Q: What does LDA give for a (111) surface slab of Ag (approximately 9 Å thick)?
A: The density of electronic states g(E) within roughly 0.2 eV on either side of the Fermi level is 0.306 states/eV per atom.

Q: What does LDA give for the (001) surface of TiB (Pnma) (6.7 Å film)?
A: The work function Φ is 3.90 eV.

Task: estimate the r²SCAN result for the (010) surface of ordered Hf₀.₅Zr₀.₅N (C2/m, No. 12) (7.9 Å slab).
Answer: E_surf 2.64 J/m²

Q: What does GGA-PBE give for the (100) surface of Ni₂ScSi₂ (I4/mmm, No. 139) (3.8 Å slab)?
A: The density of electronic states g(E) within roughly 0.2 eV on either side of the Fermi level is 0.699 states/eV per atom.

Task: estimate the GGA-PBE result for a sheet of TaMoS4 (Pm) (2 layers).
Answer: work function Φ 5.98 eV

Q: What does GGA-PBE give for ordered W₀.₇₅Mo₀.₂₅S₁.₂₅Te₀.₇₅ (Pm, No. 6)?
A: The computed band gap Eg is 0.81 eV.

Task: estimate the PW91 result for GaAl₂Nb (I-4m2, No. 119).
Answer: density of electronic states g(E) within roughly 0.4 eV on either side of the Fermi level 0.169 states/eV per atom

Q: What does MACE-MPA-0 (machine-learned potential) give for chalcopyrite SnZnSb₂?
A: The cell volume per atom is 32.2 A^3/atom.